Mg3HgS2Te2 (space group P3m1); GGA-PBEsol; volume 28.0 Å^3/atom
In2Ga2As3Sb (space group P3m1), -1.6% uniaxial strain along [1-100]; GGA-PBEsol; elastic strain energy 1.624 meV atom⁻¹; longitudinal stress in uniaxial tension (+) or compression (−) -1.189 GPa